Simulation summary

The band of the symmetric N-H stretch of weakly hydrogen-bonded NH2 bonded to Hf and Si (one mode per cell) at the reacting site after the step N-H* + Hf(OMe)4 → N-Hf(OMe)3* + MeOH on β-Si3N4(0001) covered with NH2 (6.0 nm⁻²) and NH (6.0 nm⁻²) (cell covering 1.5 square nanometres) was studied in DFT (PBEsol) (remark: such values missed their lab check in r2SCAN+rVV10; the product may have lower forms), where its harmonic wavenumber equals 3359 cm-1.
GeCl4 adsorbed on Si(100)-(2×1), with one OH and one H on each dimer, and every OH on the same side of the row (coverage 0.85 per nm², reacted: split into GeCl3 (on Si) and Cl (on Si), 1 Ge-Cl bond opened) was studied in RPBE-D3//r2SCAN+rVV10 (remark: not checked against measurements; the clean slab may have lower forms; other products may be lower), where its reactive adsorption energy from the gas (negative if exothermic) equals -1.22 eV.
Within r2SCAN with semicore states, an O atom (bonded to 2 Ga and 1 Zn at 1.84 to 1.97 Å) in amorphous oxide with a metal composition of In:Ga:Zn = 2:2:1 (undefected host, quenched structure no. 2) (remark: such values missed their lab check; a learned potential made the glass) is found to have a quadrupole coupling C_Q of ¹⁷O of 5.50 MHz.
Within rev-vdW-DF2, a 5-layer stack of BN in Ab Bc Ca Bc Ab stacking (stacking order: bottom → top, anions: uppercase) (remark: not checked against measurements) is found to have a lattice constant (fixed at the lone layer's) of 2.509 Å, an interlayer binding energy (per interface) of 21.30 meV/Å², an electrostatic potential step (vacuum above minus below) of 0.0 mV and an out-of-plane 2D polarization (positive upward) of 0.000 pC/m.
Within vdW-DF2, HF(ads) on bare cubic-phase TaN(100), distorted (coverage 0.65 per nm², reacted: split into F (on Ta) and H (on Ta), 1 F-H bond opened) (remark: the same calculation in r2SCAN+rVV10 missed its lab check; the clean slab has a lower form in this method; the thin slab distorts; the surface is metastable, as it has a lower form) is found to have a reactive adsorption energy from the gas (negative if exothermic) of -2.84 eV.
interstitial C near the SiO2/4H-SiC interfaces on both polar faces (6.8 Å into 4H-SiC from interface 1 (Si-face (0001), SiO2/4H-SiC), 1 C + 2 Si bonds at q = +2, 1 C + 3 Si bonds at q = -2) was studied in DFT (r2SCAN) (remark: one site in one model; shallow levels aren't counted; a lower state of another sort isn't counted), where its stable charge with the Fermi level at the VBM of 4H-SiC equals 2 e and its stable charge with the Fermi level at the CBM of 4H-SiC equals -2 e.
Within RPBE//rev-vdW-DF2, Ti(CH3C(CH3)O)(ads) on Al3Ti(110) with outermost Al layer (remark: the same calculation in rev-vdW-DF2 missed its lab check) is found to have a formation energy (against Ti(s), CH4(g), H2O(g) and H2(g)) of 2.59 eV.
Interstitial Fe (Fe_i) diffusion in cubic diamond (carbon) (path: the lowest for long-range travel, charge 0) was studied in DFT (PBEsol) (remark: a rival form or path lies close; the same calculation in r2SCAN missed its lab check), where its lowest principal value of the saddle's elastic dipole less the ground state's orientation average (positive if it expands the crystal) equals -21.6 eV, its middle principal value of the saddle's elastic dipole less the ground state's orientation average (positive if it expands the crystal) equals 17.4 eV and its highest principal value of the saddle's elastic dipole less the ground state's orientation average (positive if it expands the crystal) equals 17.4 eV.
The reaction O-H* + SiMe2(nBu)(NMe2) → O-SiMe2(nBu)* + HNMe2 (SiMe2(nBu)(NMe2) = butyl(dimethylamino)dimethylsilane) on methyl-terminated amorphous SiO2 with residual OH (2.8 Si-CH3 and 1.4 OH per nm²), a model of SiOCH (cell footprint 1.45 nm²) was studied in ωB97M-V//r2SCAN+rVV10 with a CCSD(T) cluster correction (remark: not checked against measurements; one patch of a glass that a learned potential made; the slab may have a lower form), where its reaction energy (from the separated reactants to the adsorbed products) equals -1.65 eV, its reaction energy (from the separated reactants to the separated products) equals -1.37 eV and its desorption energy of the gaseous product equals 0.28 eV.
Ga-P bond breaking by H2O in the water-solvated Ga(OH)2(H2O)-PH2 cluster model of GaP (microsolvated by 4 additional waters, hydrolysis in pure water) was studied in LC-ωPBE-D3(BJ)/SMD//B3LYP-D4 (remark: this method missed its lab check; the metal has fewer neighbors than in many solids, so may react far more easily than its film; the metal may hold too few waters; ωB97M-V's barriers on metals are below measured ones), where its Gibbs energy barrier at 25 °C (largest rise from the reactants or any minimum reached first) equals 60.3 kJ/mol and its log10 of the Eyring rate per bond in s⁻¹ (25 °C, in pure water) equals 2.2.
Within r2SCAN+rVV10, NH3/fluorinated rutile-SnO2(110) (F_t 4.7 nm⁻², F_br 4.7 nm⁻²) (intact molecule, surface coverage 0.78 nm^-2) is found to have a deformation energy of the surface of 1.08 eV, a deformation energy of the adsorbate of 0.01 eV, an interaction energy of the deformed adsorbate and surface of -2.33 eV, a nonlocal dispersion term of the adsorption energy of -0.18 eV, a zero-point energy change on adsorption of 0.16 eV and a highest harmonic wavenumber of the adsorbate of 3545 cm-1.
Within optB88-vdW//r2SCAN+rVV10, the reaction [C4H10O3P]* + Ru(dmbd)(CO)3 → [C4H10O3P]Ru(dmbd)(CO)2* + CO (Ru(dmbd)(CO)3 = tricarbonyl(2,3-dimethylbutadiene)ruthenium) at a full inhibitor layer of butylphosphonic acid (bound by BuPO3H2 → PC4H10O3* + ½ H2; 5.4 per nm²) on bare Cu(111) surface (cell footprint 1.48 nm²) (remark: not checked against measurements; from a constrained structure, not a true saddle) is found to have a transition-state energy (relative to the separated reactants) of 5.01 eV and an activation barrier (from the adsorbed state) of 5.60 eV.
the aqueous oxidation of the Si-H bond of SiH(SiH3)2-H (a cluster model of silicon) by H2O2 with H3O⁺ (one-step oxidation mechanism, with 3 additional explicit waters, etchant as a preformed complex at 1 M) was studied in PBE0-D3(BJ)/SMD//B3LYP-D4 (remark: this method missed its lab check), where its Gibbs energy of the reactant complex relative to the separated reactants (25 °C) equals 16.9 kJ/mol, its Gibbs energy of the transition state relative to the separated reactants (Si-O forms, H-O forms, Si-H breaks, O-O breaks and 2 H transfers, 25 °C) equals 118.4 kJ/mol and its Gibbs energy of the product complex relative to the separated reactants (25 °C) equals -391.5 kJ/mol.
Within HSE06 ΔSCF on r2SCAN+rVV10 geometries, a surface Al atom (bonded to F and 4 O, and to O of the adsorbate; 1.8 Å below the adsorbate-free surface's top heavy atom) beside intact adsorbed MeOH on amorphous Al2O3 with 7.2 F atoms/nm² (areal coverage of 0.90 per square nanometer) (remark: its lab check passed, but had no case like this; one small patch, and a learned potential made the glass; the surface is metastable, as it has a lower form) is found to have a core-level Al 2p3/2 binding-energy shift (relative to the substrate's own line) of 0.71 eV.
Within CCSD(T)//ωB97X-D3(BJ), the gas-phase ion-pair formation e⁻ + AlH3(NHMe2) → AlH2(NHMe2)⁺ + H⁻ + e⁻ (remark: not checked against measurements) is found to have a thermochemical threshold energy at 0 K of 8.33 eV.
Within r2SCAN+rVV10, a C atom (in C4H10Al; bonded to 3 H and C; 3.3 Å above the adsorbate-free surface's top heavy atom) of reacted AlEt3 (split into C4H10Al (on Mo) and C2H5 (on Mo)) on pristine Mo(110) (areal coverage of 0.89 per square nanometer) (remark: other products may be lower) is found to have a shortest bond length C-H of 1.09 Å, a longest bond length C-H of 1.10 Å and a bond length C-C of 1.53 Å.
Cu5Sn2Te7 [C2] (r2SCAN-relaxed structure, b < c < a) was studied in PBEsol + Boltzmann transport with a constant mean free path (remark: the same calculation in r2SCAN missed its lab check; without dispersion, so weakly bound layers or chains may lie too far apart), where its ordinary weak-field Hall coefficient at 295 K (negative if electron-like) (averaged over directions) equals 15.2 ×10⁻¹⁰ m³/C.
Within DFT (r2SCAN), an O atom (bonded to 1 Ga and 2 Zn; 3.27 Å from the defect) at an O vacancy holding two H (charge +2; as one H on metal and a hydroxyl; the missing O was bonded to 1 In, 1 Ga and 1 Zn; nearest metals Ga at 1.8 Å, In at 2.1 Å, Zn at 2.6 Å, Ga at 3.1 Å and Zn at 3.8 Å) in low-density a-InGaZnO4 (ρ = 4.75 g/cm³) (remark: such values missed their lab check; a learned potential made the glass) is found to have a quadrupole coupling C_Q of ¹⁷O of 4.92 MHz and a field-gradient asymmetry η of 0.16.
tetragonal (P42/nmc) HfO2 with Si on 6.25% of the cation sites (clamped to the polar phase's (111) plane at +1% biaxial strain, in its own lowest orientation, one quasi-random Hf30Si2O64 cell) was studied in HSE06 on r2SCAN+rVV10 geometries (remark: the same calculation in r2SCAN+rVV10 missed its lab check; the tetragonal cell is distorted, and is tetragonal only on average), where its energy relative to the polar Pca21 film equals -16.6 meV per formula unit.
Ru-vacancy-assisted migration of Ru-site Cu in ruthenium (path: the lowest for long-range travel) was studied in DFT (r2SCAN), where its migration barrier equals 2.05 eV.
Within ωB97M-V/SMD//B3LYP-D4, the aqueous cleavage of the Ga-O bond of Ga(OH)2(H2O)-OSi(OH)3 (a cluster model of a silicate of Ga) by acid hydrolysis with H3O⁺ (hydrolysis in 1 M etchant with 3 extra explicit solvent waters) (remark: this method missed its lab check; includes the metal's uptake of water; the metal may hold too few waters; forms with a further bridge, which can be much lower, were left out) is found to have a Gibbs energy of the reactant complex relative to the separated reactants (25 °C) of -8.6 kJ/mol, a Gibbs energy of the transition state relative to the separated reactants (Ga-O breaks, 25 °C) of 22.2 kJ/mol and a Gibbs energy of the product complex relative to the separated reactants (25 °C) of 11.3 kJ/mol.
the gas-phase dissociative ionization e⁻ + B(NMe3) → B⁺ + NMe3 + 2 e⁻ was studied in PBE0-D3(BJ)//ωB97X-D3(BJ) (remark: not checked against measurements), where its thermochemical threshold energy at 0 K equals 9.73 eV.
The reaction HCl(g) → HCl(surface, split or whole) on 4H-SiC(0001), with one H on each top Si atom, after adsorbing 6.1 HCl per nm² (0.98 nm² cell) was studied in rev-vdW-DF2//r2SCAN+rVV10 (remark: r2SCAN+rVV10 missed its lab check on metals; a rebuilt layer, which a real surface needn't reach; on the hexagonally stacked one of this polytype's two terraces), where its mean reaction energy (from zero up to this coverage) equals -0.40 eV and its mean reaction energy (from 4.1 per nm² up to this coverage) equals -0.15 eV.
vacancy–substitutional complex V_S–Y_W in a freestanding 2H-WS2 sheet was studied in hybrid DFT (HSE06) (remark: not checked against measurements), where its binding energy (positive if they attract) (between neutral defects) equals 0.69 eV.